DFT results

formula, case, functional, remark, ΔE_overall per atom removed [eV]
NiCl₂(10-14) + 1 NiCl₂ unit, "reaction Ni* + 2 Cl* + en(g) → NiCl2(en)(g) (en = ethylenediamine) at the added Ni atom (originally bonded to 4 Cl), 1.44 nm² supercell", RPBE//r2SCAN+rVV10, not checked against measurements; its electronic state is in doubt, -1.21
clean CaO(100) slab, "reaction Ca* + 2 HCl(g) + TMEDA(g) → Ca vacancy holding 2 H + CaCl2(TMEDA)(g) (TMEDA = tetramethylethylenediamine) at a top Ca atom (originally bonded to 5 O), 1.37 nm² supercell", HSE06-D3(BJ)//r2SCAN+rVV10, not checked against measurements, -1.74
"TiO₂ (rutile, P4₂/mnm, clean (110) surface)", "reaction Ti* + 4 CH3SH(g) → Ti vacancy holding 4 H + Ti(SCH3)4(g) at a top Ti atom (originally bonded to 5 O), 1.15 nm² supercell", RPBE//r2SCAN+rVV10, r2SCAN+rVV10 missed its lab check on which materials etch; sensitive to the slab's thickness, 1.16
α-Al₂O₃(0001) slab with a fluorinated surface holding 10.2 F per nm², "reaction Al* + 3 F* + CF3COOH(g) → Al vacancy + AlF2(CF3COO)(g) + HF(g) at a top Al atom (originally bonded to 3 F and 3 O), on a reconstructed surface, cell area 1.37 nm²", rev-vdW-DF2//r2SCAN+rVV10, "r2SCAN+rVV10 missed its lab check on which materials etch; the surface has many rebuilt forms, and lower ones may exist", 3.92